According to r²SCAN, the MnPd3 (0001) surface in P63/mmc has an E_surf of 1.49 J/m^2. At the r²SCAN level, BiSbO2S in P21 shows a formation energy from the elements of -1.05 eV/atom. At the r2SCAN+rVV10 level, the (101) surface of AgZn2InTe4 in I-42m shows an E_surf of 0.48 J/m^2. According to r²SCAN, the delta-NiIn (111) surface in Pm-3m (treated as non-magnetic) has a workfunction of 4.46 eV.